- WC-type CrC: r²SCAN imaginary part of the interband dielectric function at 3 eV 24, imaginary part of the interband dielectric function at 5 eV 11
- Cd(HSO4)2 (No. 14): r2SCAN+rVV10 heat of formation -1.40 eV atom⁻¹
- Ag4Au3In2 (P-1): r²SCAN heat of formation -0.12 eV atom⁻¹
- BaAuN (No. 12): r2SCAN+rVV10 Fermi-level DOS including spin-orbit effects 0.13 per eV per atom
- Y2CoRh (No. 123): r²SCAN m(Y) -0.17 Bohr magnetons, m(Co) 1.41 Bohr magnetons, m(Rh) -0.13 Bohr magnetons
- Fe5Si (No. 65): r²SCAN width of the photon-energy range with hyperbolic dispersion 0.00 eV, average interband ε₂ between 800 and 2500 nm 36
- ZrCuSi2 (No. 129): r²SCAN absorption cross section per particle volume (C_abs/V) for a small sphere immersed in water, 400 to 700 nm 13 μm²/μm³, absorption cross section per particle volume (C_abs/V) for a small sphere immersed in water, 700 to 1350 nm 4.8 μm²/μm³
- TiF3 (No. 15): r2SCAN+U single-crystal elastic constant C11 38.8 GPa, single-crystal elastic constant C12 -22.1 GPa, single-crystal elastic constant C13 19.6 GPa, single-crystal elastic constant C22 54.6 GPa, single-crystal elastic constant C23 19.0 GPa, single-crystal elastic constant C33 78.8 GPa